{"formula": "Ni7Pd2Fe2Mn", "sg": "Pmm2, No. 25", "xc": "vdW-DF", "theoretical Eg [eV]": 0.0}
{"formula": "InFe2", "sg": "P-3m1, No. 164", "case": "with the lattice vectors of Fe2Al", "xc": "WC", "net magnetic moment μ [μB/atom]": 1.5}
{"formula": "Ga2Ni2S5", "sg": "P63/mmc, No. 194", "xc": "PET-OMat-S (machine-learned potential)", "remark": "doubtful: it includes the strain energy of another functional's geometry", "ΔHf [eV/atom]": -0.5}
{"formula": "Al3InSb3As", "sg": "P3m1, No. 156", "case": "-1% isotropic strain within the (11-20) plane", "xc": "PET-MAD-S 1.6 (machine-learned potential)", "elastic strain energy [meV/atom]": 1.894, "mean in-plane stress σ∥ (positive = tensile) [GPa]": -1.052}
{"formula": "Ga2In3Na3N6", "sg": "P-6, No. 174", "xc": "SevenNet-l3i5 (machine-learned potential)", "elastic constant C44 [GPa]": 31.74, "Voigt-Reuss-Hill Poisson ratio ν_VRH": 0.291, "longitudinal sound velocity vl (polycrystalline) [km s⁻¹]": 4.584, "transverse elastic wave velocity in the polycrystal [km s⁻¹]": 2.488, "Debye temperature from elastic constants [K]": 335.1}
{"formula": "Sn4NiAu", "sg": "I-4m2, No. 119", "xc": "BEEF-vdW", "theoretical Eg [eV]": 0.0}
{"formula": "ZnCdMg2Te4", "sg": "I-42m, No. 121", "case": "-1% isotropic strain within the (001) plane", "xc": "PET-MAD-S 1.6+D3(BJ) (machine-learned potential)", "V/N [Å^3/atom]": 32}
{"formula": "PS3F", "sg": "Pc, No. 7", "xc": "PET-MAD-S 1.6+D3(BJ) (machine-learned potential)", "frequency of the lowest Γ-point optical mode (negative values denote imaginary frequencies) [cm^-1]": 22.43}
{"formula": "WZnBa2O6", "sg": "Fm-3m, No. 225", "case": "with the lattice vectors of Sr2ZnWO6", "xc": "AM05", "theoretical Eg [eV]": 2.7}
{"formula": "C4N5Se3", "sg": "P-1, No. 2", "case": "at a pressure of 4.5 GPa", "xc": "rVV10", "density of states within about 0.4 eV of the Fermi energy [states/eV per atom]": 0.157}
{"formula": "C12H8AgN5O3", "sg": "C2", "xc": "vdW-DF", "direction-averaged hole mass mh (harmonic mean) [m₀]": 3.863}
{"formula": "UNa2O4", "sg": "Pbam, No. 55", "case": "[010], [100] shear strain component = +3%", "xc": "r2SCAN", "static relative permittivity": 10}
{"formula": "Zn2Cr4CAs", "sg": "P-3m1, No. 164", "xc": "PBEsol", "V/N [Å^3/atom]": 12}
{"formula": "Mo3Rh", "sg": "Pm-3n", "xc": "BEEF-vdW", "density of states within about 0.2 eV of the Fermi energy [states/eV per atom]": 1.351}
{"formula": "InGeP", "sg": "P63mc, No. 186", "xc": "PBEsol", "ΔHf [eV/atom]": 0.0}
{"formula": "SnGeS3", "sg": "P21/c, No. 14", "xc": "rev-vdW-DF2", "electron effective mass [m₀]": 0.81}
{"formula": "ZnK2Rb2P2", "sg": "R-3m, No. 166", "xc": "PBEsol", "D_calc [g/cm^3]": 2.538, "mean nearest-neighbor separation [Å]": 2.833, "unit-cell parameter a [Å]": 5.752, "c lattice constant [Å]": 25.78, "mean Zn-site bond distance (CN = 2) [Å]": 2.201}
{"formula": "Mn6ZnGe", "sg": "P-6m2", "xc": "r2SCAN", "transverse elastic wave velocity in the polycrystal [km s⁻¹]": 2.854, "Debye temperature from elastic constants [K]": 382.9}
{"formula": "H2InCl5", "sg": "P1, No. 1", "xc": "HSE06+D3", "theoretical minimum direct energy gap [eV]": 5.143}
{"formula": "Co4Ni2MoNb", "sg": "Cmmm, No. 65", "case": "with the lattice vectors of NbMoIr2Co4", "xc": "PBEsol", "net magnetic moment μ [μB/atom]": 0.1}
{"formula": "K2CAs2", "sg": "I4/mmm, No. 139", "xc": "PBEsol", "theoretical Eg [eV]": 1.2}
{"formula": "K3AlF6", "sg": "Fm-3m", "case": "started as Immm", "xc": "HSE06", "D_calc [g/cm^3]": 2.676, "mean nearest-neighbor separation [Å]": 2.133, "unit-cell parameter a [Å]": 8.622, "minimum distance from Al to any other atom [Å]": 1.813}
{"formula": "AlCuMg2Se4", "sg": "I-4, No. 82", "case": "at a pressure of 6 GPa", "xc": "HSE06", "electron effective mass [m₀]": 0.20}
{"formula": "Sc4Bi4Se8TeS3", "sg": "Pm, No. 6", "case": "with the lattice vectors of Bi4As4Se8TeS3", "xc": "rev-vdW-DF2", "remark": "doubtful", "electron effective mass [m₀]": 0.30}